Calculated properties

Q: What does r2SCAN+rVV10 give for a rhombohedral InSbSn3(01-15) slab (space group R-3m, No. 166)?
A: The work function φ is 4.32 eV.

Q: What does r²SCAN give for orthorhombic CuHfO5V (space group Pnma, No. 62)?
A: The theoretical min. direct gap is 0.86 eV.